F_O in amorphous In-Ga-Zn-O (In:Ga:Zn = 1:1:4), charge +1, as a fluoride ion, with F bonded to Zn at 2.12 Å, Zn at 2.21 Å, Zn at 2.26 Å, Zn at 2.42 Å by DFT-r2SCAN (remark: a learned potential made the glass) -> highest harmonic wavenumber of the defect's atoms, with the host held 259 cm-1, Bader charge of that F -0.81 e
amorphous In-Zn oxide (In:Zn = 1:5), Zn atom (bonded to 4 O; 2.70 Å from the defect) at interstitial H (charge +1; as a hydroxyl; nearest metals Zn at 2.5 Å, Zn at 2.5 Å, Zn at 2.5 Å, Zn at 2.6 Å and Zn at 2.7 Å) by DFT-r2SCAN (remark: not checked against measurements; a learned potential made the glass; without the cell's charged background, about 0.2 eV higher per unit of positive charge; with the core hole its sign may differ) -> initial-state Zn 1s binding-energy shift (relative to its element's mean in the defect-free film) 0.59 eV, initial-state Zn 1s binding-energy shift (relative to the same atom without the defect) 0.16 eV
amorphous InGaZnO4 with 6.9 OH per nm², N atom (in C6H18N3Ti; bonded to 2 C and Ti; one of 2 alike) of the adsorbed product of the step O-H* + Ti(NMe2)4 → O-Ti(NMe2)3* + HNMe2, coverage 0.86 per nm² by PBEsol ΔSCF on r2SCAN+rVV10 geometries (remark: its lab check passed, but had no case like this; one small patch, and a learned potential made the glass; the surface is metastable, as it has a lower form; the product may have lower forms) -> core-level N 1s binding energy (from the vacuum level of the adsorbate-free surface, calibrated to one measured line) 402.26 eV
hexagonal La2O3 [P-3m1], Y on La's site, in its lowest form at each charge by DD-r2SCAN (remark: not checked against measurements) -> lowest principal value of the elastic dipole (positive if it expands the crystal) (charge 0) -6.8 eV, middle principal value of the elastic dipole (positive if it expands the crystal) (charge 0) -6.8 eV, highest principal value of the elastic dipole (positive if it expands the crystal) (charge 0) -4.6 eV
amorphous Al2O3 with 7.2 OH per nm², pyrrole adsorbed, 1.11 nm² cell, gas at 10 Pa by transition-state theory on ωB97M-V//r2SCAN+rVV10 (remark: not checked against measurements; includes a surface proton's move; one patch of a glass that a learned potential made; the slab has a lower form) -> log10 of the equilibrium fractional coverage by the intact molecule, ignoring reactions (250 °C) -3.6
alpha-quartz SiO2, nearest-neighbor As_Si–As_Si pair, charge +1, spin 1/2, about C1 symmetry, nucleus: As with 4 O at 1.68 Å, part of the defect, 3.15 Å from the atom with the most spin by PBEsol on HSE06 geometries (remark: this charge is never the stable one; the isotropic part lacks core polarization; in a test radical the isotropic part was over 25% off the all-electron value) -> isotropic ⁷⁵As hyperfine coupling a 16.1 MHz, axial ⁷⁵As hyperfine coupling b (A∥ = a + 2b) 4.44 MHz
m-HfO2, Mg_Hf defect, spin-1/2 center with charge -1 and roughly C1 symmetry by PBEsol on HSE06 geometries (remark: this charge is never the stable one) -> net spin on all the Hf atoms -0.03 electrons, net spin on all the Mg atoms 0.00 electrons, net spin on all the O atoms 1.04 electrons
amorphous TiB2 with one Ti atom replaced by Rh, sample mean, one value per site by DFT-r2SCAN (remark: a learned potential made the glass) -> Bader charge of Rh -0.33 e, Bader volume of Rh 15.7 Å³, magnetic moment of Rh 0.0 μB, distance from Rh to its nearest atom 2.19 Å
SiF4 on CsCl-type RuSi(110) terminated by both Ru and Si by RPBE//rev-vdW-DF2 (remark: the same calculation in rev-vdW-DF2 missed its lab check) -> adsorption energy (negative if bound) 0.10 eV, formation energy (against HF(g), SiH4(g) and H2(g)) -4.53 eV
pair of neutral Ga and Y atoms in vacuum, lowest-energy state found, zero impact parameter, as a function of c.m. collision energy by scalar-relativistic ωB97M-V (remark: not checked against measurements) -> distance of closest approach (at 1 eV) 2.149 Å, distance of closest approach (at 3 eV) 1.947 Å, distance of closest approach (at 10 eV) 1.658 Å, distance of closest approach (at 30 eV) 1.378 Å, distance of closest approach (at 100 eV) 1.081 Å, distance of closest approach (at 300 eV) 0.830 Å
disordered RuO2 layer on Ru(0001), with 3.8 OH per nm² (a model of ruthenium's native oxide), reaction MoCl5 → MoCl4* + Cl* at a full inhibitor layer of (dimethylamino)trimethylsilane (bound by SiMe3(NMe2) + H* → SiC3H9* + C2H7N; 2.5 per nm²), 1.57 nm² cell, gas at 10 Pa by transition-state theory on rev-vdW-DF2//r2SCAN+rVV10 (remark: not checked against measurements; its electronic state is in doubt; one patch of a glass that a learned potential made; the top may be a constrained point on the way into the layer; with estimated vibrations) -> Arrhenius activation energy of the reaction from the adsorbed state (400 °C) 1.11 eV, log10 of the rate constant of the reaction from the adsorbed state in s⁻¹ (400 °C) 2.7, log10 of the reverse rate constant in s⁻¹ (400 °C) 7.6, log10 of the forward rate per site in s⁻¹, ignoring the reverse reaction (400 °C) -6.6
elementary step CH2C* → CH2* + C* on C54-TiSi2(131) with Si/Ti termination (indexed with a < b < c) by optB88-vdW//rev-vdW-DF2 (remark: the same calculation in rev-vdW-DF2 missed its lab check) -> activation barrier from the adsorbed reactant 1.63 eV
Ru monomer on the bare WC(0001) surface with W termination, unreacted with the surface by DFT-PBEsol (remark: the same calculation in r2SCAN+rVV10 missed its lab check) -> binding energy against the free atom (positive if bound) 7.02 eV
Si(CH3)3(OH)(ads) → Si(CH3)3(ads) + OH(ads) on Ru(0001) by optB88-vdW//rev-vdW-DF2 (remark: the same calculation in rev-vdW-DF2 missed its lab check) -> activation barrier from the adsorbed reactant 1.14 eV, energy of the transition state relative to the gas-phase reactant 0.16 eV
the gas-phase ion-pair formation e⁻ + MoClBr → MoCl⁺ + Br⁻ + e⁻ by B2GP-PLYP-D3(BJ)//ωB97X-D3(BJ) (remark: not checked against measurements) -> thermochemical threshold energy at 0 K 8.19 eV
pair of neutral Ru and Ir atoms in vacuum, for the lowest-energy unrestricted determinant found by scalar-relativistic ωB97M-V (remark: unlike r2SCAN's) -> net number of unpaired spins (0.9 Å apart) 5
elementary step CH2C(C)O* + * → CHC(C)O* + H* on Mo(321) by optB88-vdW//rev-vdW-DF2 (remark: the same calculation in rev-vdW-DF2 missed its lab check) -> activation barrier from the adsorbed reactant 0.65 eV
NiSi2 [Fm-3m], P on Si's site by RPBE + defect scattering theory (remark: not checked against measurements; the real crystal may never be dilute in its defects) -> residual resistivity in the dilute limit 4.21 μΩ cm per at.%
4H-SiC [P63mc], interstitial Fe, 4H polytype, charge +2, no free-carrier scattering, 1e20 defects/cm³, averaged over directions by r2SCAN + T-matrix and Boltzmann transport (remark: this method missed its lab check on dopants that give free carriers; the defect's scattering is probably a little low) -> lattice thermal conductivity at 300 K (with only the defect's force-constant change, as if it had no mass) 328 W/(m K)
dissociative ionization of gaseous Ir(O)H into IrH + O⁺ + 2 e⁻ by electron impact by CCSD(T)//ωB97X-D3(BJ) (remark: not checked against measurements; some of this molecule's thresholds have a large triples correction) -> thermochemical threshold energy at 0 K 18.21 eV
transition state of the gas-phase ligand exchange Pt(MeCp)(CH3)3 + AlH(CH3)2 → PtH(MeCp)(CH3)2 + Al(CH3)3, 2-step reaction in the singlet state, step 1 by ωB97X-D3(BJ) -> Al-C distance (bond that the reaction forms) 2.44 Å, Al-C Mayer bond order (bond that the reaction forms) 0.28
β-Ga2O3, Mg_Ga defect, octahedrally coordinated Ga site, q = -1 by DFT-HSE06 -> distance from Mg to O (the 5th to 6th nearest O) 2.14 Å, stretching force constant between Mg and O (the 5th to 6th nearest O) 0.9 eV/Å²
a-SiC:H with 42 at.% H (modeled as Si40C44H60), reaction Si-C + H2O → Si-OH + H-C of one molecule with one Si-C bond, at one bond of length 1.92 Å chosen for a low saddle-point energy, nearest neighbours 1 H and 3 C for the attacked Si and 4 Si for the leaving C (at 82°, 110° and 130° relative to the bond) by r2SCAN+rVV10 (remark: barely checked against measurements; the glass is a bond-switching model; probably about 0.2 eV too low, to judge by coupled cluster on molecules) -> transition-state energy (relative to the free gas and the empty glass) 0.98 eV, activation barrier (from the molecule's lowest state beside the bond) 0.96 eV
the gas-phase dissociative electron attachment e⁻ + MoOCl(OiPr) → MoOCl⁻ + OiPr by PBE0-D3(BJ)//ωB97X-D3(BJ) (remark: not checked against measurements; a ground state's spin is unsure) -> thermochemical threshold energy at 0 K 2.80 eV
Ga/Nb co-doped tetragonal ZrO2 (P42/nmc) with 3.12% Ga and 3.12% Nb on the cation sites, σ = 0, single SQS configuration, Zr30GaNbO64 by r2SCAN+rVV10 (remark: this method missed its lab check) -> energy relative to the polar Pca21 phase 8.9 meV per formula unit
interstitial C at the coincidence interface of Si-terminated NiSi2(111) with Ta-terminated WC-type TaN(0001), most stable interstitial site, one solute atom per 0.88 nm², matched at 7:12 surface cells, rotated by 10.9°, TaN strained by -1% and -1% by DFT-r2SCAN (remark: not checked against measurements; an idealized interface, with no sites tried inside the TaN) -> segregation energy from an interstitial site in bulk NiSi2 (negative if bound) -2.72 eV
wurtzite Al0.67Sc0.33N with silicon substituted on 6.25% of cation sites and a compensating cation-vacancy concentration of 2.08% of cation sites, σ = 0, single SQS configuration, Al28Sc16Si3N48 by DFT-PBEsol (remark: the same calculation in r2SCAN+rVV10 missed its lab check) -> electromechanical coupling kt² 22.2 %
diamond cubic Si [Fd-3m], Al migration by the vacancy mechanism, path: the lowest for long-range travel, on Si's site, paired with a vacancy of Si, charge 0 by DFT-r2SCAN -> migration barrier 1.55 eV
antipolar Pbca phase of Hf0.5Zr0.5O2 with 12.5% Sn substitution on the cation sublattice, σ = 0, single SQS configuration, Hf14Zr14Sn4O64 by DFT-r2SCAN (remark: not checked against measurements) -> energy relative to the polar Pca21 phase -6.9 meV per formula unit
one Co atom on a free-standing trigonal-prismatic (1H) WS2 monolayer missing one S atom from its upper face by rev-vdW-DF2 on r2SCAN+rVV10 geometries (remark: the same calculation in r2SCAN+rVV10 missed its lab check) -> binding energy (at its deepest site, against the free atom, positive if bound) 3.88 eV, energy relative to the free atom (at the transition state for passing through) -0.08 eV, energy relative to an adatom on the pristine sheet (at its deepest site) -1.37 eV, energy relative to an adatom on the pristine sheet (at the transition state for passing through) 2.43 eV
transition state for WCl5 + cyclo[OSiH2OSiH2] → W(OSiH2OSiH2Cl)Cl4 in the gas phase, doublet path; second reactant: a molecular model of a siloxane ring of two Si; surface modeled: silica by ωB97X-D3(BJ) -> magnitude of the imaginary frequency 162 cm-1, total Hirshfeld charge on the first reactant's atoms -0.04 e, net spin population on the first reactant's atoms 0.99
reaction Ir(EtCp)(chd)* → Ir(EtCp)* + chd* on Ir(111), chd: 1,3-cyclohexadiene by optB88-vdW//rev-vdW-DF2 (remark: this method puts whole depositions too far uphill) -> reaction energy (each species adsorbed separately) -2.96 eV